Computed values

- AuCu₃Sn₄ in Pmma, #51, +2% biaxial strain in the (001) plane: DFT (r2SCAN) volume per atom 20.3 Å3/atom
- ZrTa2Mn3Si6 in Immm: DFT-PBE volume per atom 13.8 Å3/atom